At the r²SCAN with HSE06 band edges level, the hydrogen interstitial in HfO2 (hafnium oxide) in Pca2_1, orthorhombic (remark: a lower state may be missing; the host's gap may be too narrow) shows a transition level above valence band (+1/-1) of 3.91 eV and a transition level below conduction band (+1/-1) of 2.17 eV.
At the HSEsol level, a defect pair of the indium vacancy and a gallium-on-zinc antisite defect in InGaZnO4 (IGZO) in P2/m, monoclinic (cations ordered, energetically most favourable configuration at each charge) (remark: not checked against measurements) shows a transition level above valence band (-1/-2) of 1.17 eV, a pressure coefficient of the transition level's height above the valence band (-1/-2) of -4 meV/GPa and a pressure coefficient of the transition level's depth below the conduction band (-1/-2) of 27 meV/GPa.
At the dielectric-dependent range-separated hybrid r²SCAN level, isolated F adatom on an unsupported 1T-SnS2 monolayer (remark: the same atoms are lower as another defect; one charge is never the lowest in HSE06 (negative U); such values missed their lab check) shows a transition level above valence band (+1/0) of 1.91 eV, a transition level below conduction band (+1/0) of 1.67 eV, a transition level relative to the vacuum level (+1/0) of -6.12 eV, a transition level above valence band (0/-1) of 1.88 eV, a transition level below conduction band (0/-1) of 1.70 eV and a transition level relative to the vacuum level (0/-1) of -6.14 eV.
At the r²SCAN with HSE06 band edges level, interstitial Co in rutile TiO2 in P42/mnm (remark: a lower state may be missing; less sure for a partly filled d or f shell; the host's gap is unsure) shows a transition level above valence band (+4/+3) of 0.74 eV, a transition level below conduction band (+4/+3) of 2.64 eV, a transition level above valence band (+3/+2) of 2.21 eV, a transition level below conduction band (+3/+2) of 1.16 eV, a transition level above valence band (+2/+1) of 2.57 eV and a transition level below conduction band (+2/+1) of 0.81 eV.
According to r²SCAN+rVV10 with spin–orbit coupling, freestanding monolayer h-BN with Zn substituted at the B site (remark: such values missed their lab check) has a transition level above valence band (+1/0) of -0.43 eV, a transition level relative to the vacuum level (+1/0) of -6.48 eV, a transition level above valence band (0/-1) of 1.57 eV and a transition level relative to the vacuum level (0/-1) of -4.47 eV.
According to HSE06, a defect pair of the hydrogen interstitial and phosphorus at the silicon position in 3C-silicon carbide in F-43m, cubic (ground-state structure at each charge state q) (remark: the pair may not be bound; not checked against measurements) has a transition level above valence band (+2/0) of 1.35 eV, a pressure coefficient of the transition level's height above the valence band (+2/0) of 0 meV/GPa and a pressure coefficient of the transition level's depth below the conduction band (+2/0) of -2 meV/GPa.
According to r²SCAN, C on O's site in β-Ga2O3 in C2/m (on the O site with 3 Ga neighbours at a mean 1.87 Å, net spin 0 μB at charge 0 and 1 μB at charge -1) (remark: this method missed its lab check) has a transition level above valence band (0/-1) of 2.59 eV and a transition level below conduction band (0/-1) of 0.43 eV.
According to r²SCAN, Be on Si's site in diamond cubic Si in Fd-3m (in its lowest form at each charge) has a transition level above valence band (-1/-2) of 0.29 eV, a pressure coefficient of the transition level's height above the valence band (-1/-2) of -4 meV/GPa and a pressure coefficient of the transition level's depth below the conduction band (-1/-2) of -13 meV/GPa.
According to r²SCAN, an extra Rh atom in hydrogenated amorphous silicon nitride (SiN:H) with 20% H (mean over cells' lowest sites) (remark: not checked against measurements; the glass is a bond-switching model) has a transition level above valence band (+1/-1) of 1.82 eV.
According to HSE06, cobalt at the aluminum position in wurtzite aluminum nitride in P6_3mc, hexagonal (remark: less sure for a partly filled d or f shell; the host's gap may be too narrow; this method missed its lab check) has a transition level above valence band (+1/0) of 0.58 eV, a transition level below conduction band (+1/0) of 5.02 eV, a transition level above valence band (0/-1) of 2.09 eV and a transition level below conduction band (0/-1) of 3.51 eV.
At the HSE06 level, iridium at the aluminum position in CuAu-ordered Ga0.5Al0.5As in P-4m2, tetragonal (ordered phase of the alloy) (remark: spin-orbit coupling matters here, and is left out; less sure for a partly filled d or f shell; a charge may not be stable; a lower state may be missing) shows a transition level above valence band (+2/+1) of 0.26 eV and a transition level below conduction band (+2/+1) of 1.59 eV.
At the DD-RSH-CAM level, hydrogen at the nitrogen position in sinoite (disilicon dinitride oxide) (remark: the host's gap may be too wide) shows a transition level above valence band (+2/0) of 3.06 eV, a transition level below conduction band (+2/0) of 5.05 eV, a transition level above valence band (0/-2) of 6.08 eV and a transition level below conduction band (0/-2) of 2.03 eV.
At the HSE06 on r²SCAN geometries level, an extra Al atom in organosilicate glass (SiCOH) with one methyl group to three Si (most stable site in each amorphous cell, cell-averaged) (remark: not checked against measurements; the glass is a bond-switching model) shows a transition level above valence band (+2/+1) of 1.31 eV and a transition level above valence band (+1/0) of 5.23 eV.
According to r²SCAN with HSE06 band edges, Ti on Dy's site in Dy2O3 in Ia-3 (on the 8a site with 6 O neighbours at a mean 2.28 Å) (remark: less sure for a partly filled d or f shell; the host's gap may be too narrow; this method missed its lab check) has a transition level above valence band (+1/0) of 3.95 eV, a transition level below conduction band (+1/0) of 1.50 eV, a transition level above valence band (0/-1) of 5.24 eV and a transition level below conduction band (0/-1) of 0.21 eV.
According to HSE06, interstitial Cl in InAl7N8 in Cm (an ordered alloy) (remark: a lower state may be missing; not converged with the cell's size; a charge may not be stable; the host's gap may be too narrow; this method missed its lab check) has a transition level above valence band (+1/0) of 3.05 eV, a transition level below conduction band (+1/0) of 1.50 eV, a transition level above valence band (0/-1) of 3.15 eV and a transition level below conduction band (0/-1) of 1.40 eV.
At the HSE06 level, a-InGaZnO (In:Ga:Zn = 1:1:2) with one O atom replaced by N (local environment of the original O: three Zn–O bonds (1.93, 2.01, 2.11 Å), one In–O bond (2.08 Å)) (remark: a learned potential made the glass; not checked against measurements, and a related check on crystals missed; one site in one model) shows a transition level above valence band (+1/-1) of 1.83 eV.
According to DD-PBE0 on r²SCAN geometries, copper interstitial in amorphous WO3 (most stable site in each amorphous cell, cell-averaged) (remark: not checked against measurements; a learned potential made the glass) has a transition level above valence band (+2/+1) of 3.77 eV.
According to DD-RSH-CAM, Cu on Li's site in ferroelectric LiNbO3 in R3c (remark: less sure for a partly filled d or f shell; the carriers may be the host's own; a charge may not be stable; this method missed its lab check) has a transition level above valence band (+4/+3) of 0.90 eV, a transition level below conduction band (+4/+3) of 5.39 eV, a transition level above valence band (+3/+2) of 1.30 eV and a transition level below conduction band (+3/+2) of 4.99 eV.
According to r²SCAN, a defect pair of the hydrogen interstitial and fluorine at the oxygen position in hexagonal germanium dioxide (ground-state structure at each charge state q) (remark: the pair may not be bound; not checked against measurements) has a transition level above valence band (+2/0) of 2.53 eV, a pressure coefficient of the transition level's height above the valence band (+2/0) of 54 meV/GPa and a pressure coefficient of the transition level's depth below the conduction band (+2/0) of -12 meV/GPa.
According to r²SCAN+rVV10 with HSE06 band edges, tin at the selenium position in monoclinic arsenic triselenide (4e Wyckoff site, 2 As neighbours, mean distance 2.41 Å) (remark: a charge may not be stable) has a transition level above valence band (+2/+1) of 0.73 eV, a transition level below conduction band (+2/+1) of 1.27 eV, a transition level above valence band (+1/0) of 0.74 eV, a transition level below conduction band (+1/0) of 1.25 eV, a transition level above valence band (0/-1) of 1.57 eV and a transition level below conduction band (0/-1) of 0.43 eV.
At the r²SCAN with HSE06 band edges level, Be on C's site in C in Fd-3m (remark: the host's gap may be too narrow) shows a transition level above valence band (+1/0) of 0.65 eV, a transition level below conduction band (+1/0) of 4.64 eV, a transition level above valence band (0/-1) of 1.20 eV and a transition level below conduction band (0/-1) of 4.10 eV.
According to HISS, Re on Si's site in beta-Si3N4 in P63/m (net spin 2 μB at charge -5 and 1 μB at charge -6) (remark: an unsure charge correction; this method missed its lab check) has a transition level above valence band (-5/-6) of 6.27 eV and a transition level below conduction band (-5/-6) of 0.35 eV.
According to HSE06, the arsenic interstitial in YAG (YAG) (remark: a lower state may be missing; the host's gap may be too narrow; this method missed its lab check) has a transition level above valence band (+3/+1) of 3.53 eV, a transition level below conduction band (+3/+1) of 2.76 eV, a transition level above valence band (+1/-1) of 4.44 eV and a transition level below conduction band (+1/-1) of 1.85 eV.
According to r²SCAN with HSE06 band edges, the argon interstitial in wurtzite gallium nitride in P6_3mc, hexagonal (remark: the carriers may be the host's own; a lower state may be missing; the host's gap may be too narrow) has a transition level above valence band (+2/+1) of 0.56 eV, a transition level below conduction band (+2/+1) of 2.66 eV, a transition level above valence band (+1/0) of 1.47 eV and a transition level below conduction band (+1/0) of 1.75 eV.
According to HSE06, ruthenium at the copper position in cuprite cuprous oxide (remark: spin-orbit coupling matters here, and is left out; less sure for a partly filled d or f shell) has a transition level above valence band (+1/0) of 0.65 eV, a transition level below conduction band (+1/0) of 1.39 eV, a transition level above valence band (0/-1) of 1.69 eV and a transition level below conduction band (0/-1) of 0.34 eV.
At the HSE06 level, tellurium at the oxygen position in quartz (silica) in P3_221, trigonal (ground-state structure at each charge state q) (remark: not checked against measurements) shows a transition level above valence band (+1/0) of 2.75 eV, a pressure coefficient of the transition level's height above the valence band (+1/0) of 109 meV/GPa and a pressure coefficient of the transition level's depth below the conduction band (+1/0) of -4 meV/GPa.
At the HSE06 level, osmium at the zirconium position in monoclinic zirconia (M_tot = 0 μ_B at q = -2, M_tot = 1 μ_B at q = -3, metastable state at q = -2) (remark: a lower electronic state was found; one charge is never the lowest (negative U)) shows a transition level above valence band (-2/-3) of 3.61 eV and a transition level below conduction band (-2/-3) of 1.68 eV.
At the r²SCAN+rVV10 level, Sb on Se's site in free-standing monolayer 1T-PtSe2 (remark: such values missed their lab check) shows a transition level above valence band (+1/0) of -0.01 eV, a transition level below conduction band (+1/0) of 1.58 eV, a transition level relative to the vacuum level (+1/0) of -5.96 eV, a transition level above valence band (0/-1) of 0.77 eV, a transition level below conduction band (0/-1) of 0.81 eV and a transition level relative to the vacuum level (0/-1) of -5.18 eV.
According to r²SCAN+rVV10, a V_Mo+H_ad defect complex in freestanding 2H-MoTe2 (monolayer) (remark: the same atoms are lower as another defect; such values missed their lab check) has a transition level above valence band (-1/-2) of 1.43 eV, a transition level below conduction band (-1/-2) of -0.26 eV and a transition level relative to the vacuum level (-1/-2) of -3.64 eV.
According to r²SCAN+rVV10, isolated Cl adatom on an unsupported 1T-SnSe2 monolayer (remark: one charge is never the lowest in HSE06 (negative U); such values missed their lab check) has a transition level above valence band (+1/0) of 0.66 eV, a transition level below conduction band (+1/0) of 0.45 eV, a transition level relative to the vacuum level (+1/0) of -5.68 eV, a transition level above valence band (0/-1) of 0.94 eV, a transition level below conduction band (0/-1) of 0.16 eV and a transition level relative to the vacuum level (0/-1) of -5.39 eV.
At the HSE06 level, boron at the tungsten position in 2H-tungsten diselenide (remark: not checked against measurements) shows a transition level above valence band (0/-1) of 0.56 eV, a transition level below conduction band (0/-1) of 0.95 eV, a transition level above valence band (-1/-2) of 1.10 eV and a transition level below conduction band (-1/-2) of 0.41 eV.
According to HSE06, nitrogen incorporated in place of oxygen in an amorphous In-Zn-O network (In-to-Zn ratio of 2 to 1) (at an O site originally bonded to Zn at 1.87 Å, In at 2.04 Å, Zn at 2.05 Å) (remark: a learned potential made the glass; not checked against measurements, and a related check on crystals missed; one site in one model) has a transition level above valence band (+1/-1) of 1.67 eV.